Calculated properties

ScZr2Po4Te2 in C2/m, (001) surface / r2SCAN+rVV10 / γ_surf: 0.19 J/m²
CeCo2Si2 in I4/mmm, (103) surface / r²SCAN / γ_surf: 1.61 J/m²
(110)-oriented monoclinic SrPtP surface in P21/c / r²SCAN / γ_surf: 0.79 J/m²
Pt5Si2 in I4/mcm, (116) surface / r²SCAN (remark: perhaps lowered by a distortion) / γ_surf: 1.64 J/m²